Simulation summary

When the BF2CH3 + HF → BF3 + CH4 protolysis transition state in the gas phase (singlet path) is calculated with ωB97X-D3(BJ), the breaking B–C bond length is 1.74 Å, the Mayer bond order of the breaking B–C bond is 0.82, the breaking H–F bond length is 1.17 Å, the Mayer bond order of the breaking H–F bond is 0.42, the d(B–F) of the forming bond is 1.61 Å and the Mayer bond order between the bond-forming B and F atoms is 0.58.